First-principles data

Q: What does optB88-vdW//rev-vdW-DF2 give for the reaction Mo((CH3)3CNH)((CH3)3CN)(NH3)* → Mo((CH3)3CNH)((CH3)3CN)(NH2)* + H* on Mo/N-terminated β-Mo2N(001) (remark: the same calculation in rev-vdW-DF2 missed its lab check; the program warned about an electronic state; the barrier may be too low, as DFT didn't follow the whole path)?
A: The activation barrier from the adsorbed reactant is 0.83 eV.

Q: What does optB88-vdW//rev-vdW-DF2 give for MoOBr4* dissociation to MoBr4* + O* over the hexagonal MoSi2(10-11) surface with Si termination (remark: the same calculation in rev-vdW-DF2 missed its lab check; the surface itself rearranges; only an estimate, as no saddle converged; further bonds break past the saddle)?
A: The activation barrier from the adsorbed reactant is 0.48 eV.

Q: What does rev-vdW-DF2 give for *Co(CO)3(NO) decomposition to *Co(CO)3 + *NO over the Si-terminated (111) facet of CoSi2 already covered by 2.7 O adatoms per nm² (supercell area of 1.12 nm²) (remark: this method missed its lab check on clean surfaces' barriers; the surface itself rearranges; DFT didn't follow the whole path)?
A: The activation barrier from the adsorbed reactant is 0.69 eV, the reverse activation barrier from the separately adsorbed products is 2.68 eV and the energy of the transition state relative to the gas-phase reactant is 0.18 eV.

Q: What does RPBE//rev-vdW-DF2 give for CH3CH2OH* → CH3CH2O* + H* on EtCp-precovered Ru(0001) (1.9 EtCp/nm²) (supercell area of 1.59 nm²) (remark: the reactant is unbound in this method, so this means little)?
A: The activation barrier from the adsorbed reactant is 0.44 eV.